* bare α-Al2O3(0001), Al atom (bonded to 2 C and Cl, and to 3 O of the surface) of intact adsorbed AlMe2Cl, coverage 0.73 per nm²: HSE06 ΔSCF on r²SCAN+rVV10 geometries (remark: its lab check passed, but had no case like this) binding energy offset of the aluminum 2p3/2 photoemission peak from the substrate's own peak 1.44 eV
* bare AlN(10-10), surface Al atom (bonded to 3 N, and to S of the adsorbate; level with the adsorbate-free surface's top heavy atom; Al-N 1.85 to 1.91 Å, Al-adsorbate S 2.39 Å) beside reacted EtSH (split into C2H5S (on Al) and H (on N)), coverage 1.08 per nm²: HSE06 ΔSCF on r²SCAN+rVV10 geometries (remark: its lab check passed, but had no case like this; other products may be lower) binding energy offset of the aluminum 2p3/2 photoemission peak from the substrate's own peak 0.96 eV
* amorphous SiO2 with 4.1 OH groups/nm², Al atom (in C4H10AlO; bonded to O and C, and to O of the surface) of reacted AlMe2(OiPr) (split into C4H10AlO (on O) and CH3 (on Si)), surface coverage 0.69 nm⁻²: HSE06 ΔSCF on r²SCAN+rVV10 geometries (remark: not checked against measurements; one small patch, and a learned potential made the glass; the surface is metastable, as it has a lower form; other products may be lower) Al 2p3/2 XPS chemical shift with respect to Al bound to O and 2 C in gas-phase dimethylaluminium isopropoxide 0.88 eV
* (2×1)-reconstructed Si(100) surface with one Si–OH and one Si–H per dimer, all Si–OH on the same side of the row, Al atom (bonded to O and 2 C, and to O of the surface) of intact adsorbed AlMe2(OiPr), surface coverage 0.85 nm⁻²: PBEsol ΔSCF on r²SCAN+rVV10 geometries (remark: not checked against measurements) Al 2p3/2 XPS chemical shift with respect to Al bound to O and 2 C in gas-phase dimethylaluminium isopropoxide -2.10 eV
* clean Ru(0001), Al atom (in CH3Al; bonded to C, and to 3 Ru of the surface) of reacted AlMe2Cl (split into CH3Al (on Ru), CH3 (on Ru) and Cl (on Ru)), surface coverage 0.99 nm⁻²: r²SCAN ΔSCF on r²SCAN+rVV10 geometries (remark: not checked against measurements; other products may be lower) Al 2p3/2 XPS chemical shift vs. gas-phase Al(CH3)2Cl (its Al bonded to 2 C and Cl), corrected by adding the work function of the surface without the adsorbate -3.24 eV, initial-state part of the Al 2p3/2 shift (relative to Al bonded to 2 C and Cl in gaseous AlMe2Cl, after adding the adsorbate-free surface's work function) 0.32 eV, final-state (screening) part of the Al 2p3/2 shift (relative to Al bonded to 2 C and Cl in gaseous AlMe2Cl, after adding the adsorbate-free surface's work function) -3.56 eV
* RuAl(110) (clean surface), surface Al atom (bonded to 6 Ru and 2 Al, and to N and Ta of the adsorbate; 0.2 Å above the adsorbate-free surface's top heavy atom) beside reacted Ta(NMe2)5 (split into C8H24N4Ta (on Al and Ru), C2H5N (on Al and Ru) and H (on Ru)), surface coverage 1.00 nm⁻²: r²SCAN ΔSCF on r²SCAN+rVV10 geometries (remark: its lab check passed, but had no case like this; other products may be lower) binding energy offset of the aluminum 2p3/2 photoemission peak from the substrate's own peak 0.93 eV, initial-state part of BE(Al 2p3/2) − BE(substrate Al 2p3/2) 0.92 eV, core-hole screening contribution to the Al 2p3/2 BE shift relative to the substrate signal 0.01 eV
* TiN(111), with a full layer of O in the places of the next N, and H on one O in three, Al atom (bonded to 3 Cl, and to O of the surface) of intact adsorbed AlCl3, coverage 1.08 per nm²: PBEsol ΔSCF on r²SCAN+rVV10 geometries (remark: not checked against measurements; an idealized termination) Al 2p3/2 binding energy shift relative to Al bonded to 3 Cl in gas-phase AlCl3, with the work function of the adsorbate-free surface added -3.81 eV
* Si0.5Ge0.5(100)-p(2×2) (clean, asymmetric-dimer model), Al atom (in C2H6Al; bonded to 2 C, and to Ge and Si of the surface) of reacted AlMe3 (split into C2H6Al (on Ge and Si) and CH3 (on Si)), surface coverage 0.82 nm⁻²: PBEsol ΔSCF on r²SCAN+rVV10 geometries (remark: not checked against measurements; one random arrangement of the alloy; other products may be lower) Al 2p3/2 chemical shift referenced to Al bonded to 3 C in trimethylaluminum (TMA) vapor -0.49 eV
* NiAl(110) (clean surface), Al atom (bonded to H and N, and to 2 Ni of the surface) of intact adsorbed AlH3(NMe3), surface coverage 1.08 nm⁻²: PBEsol ΔSCF on r²SCAN+rVV10 geometries (remark: not checked against measurements) core-level Al 2p3/2 binding-energy shift (relative to Al bonded to 3 H and N in gaseous AlH3(NMe3), after adding the adsorbate-free surface's work function) -0.44 eV
* clean Mo(110), Al atom (bonded to 3 C, and to 3 Mo of the surface) of intact adsorbed AlMe3, surface coverage 0.89 nm⁻²: PBEsol ΔSCF on r²SCAN+rVV10 geometries (remark: not checked against measurements; at best metastable, as a reacted form is lower) core-level Al 2p3/2 binding-energy shift (relative to Al bonded to 3 C in gaseous AlMe3, after adding the adsorbate-free surface's work function) -2.38 eV
* monoclinic HfO2(-111) hydroxylated to 2.3 bridged and 2.3 terminal OH groups/nm², Al atom (in C4H10Al; bonded to 2 C, and to 2 O of the surface) of the adsorbed product of the step O-H* + AlEt3 → O-AlEt2* + C2H6, surface coverage 0.76 nm⁻²: HSE06 ΔSCF on r²SCAN+rVV10 geometries (remark: not checked against measurements; the product may have lower forms) ΔEB(Al 2p3/2) vs. gas-phase Al(C2H5)3 (Al bonded to 3 C) -1.16 eV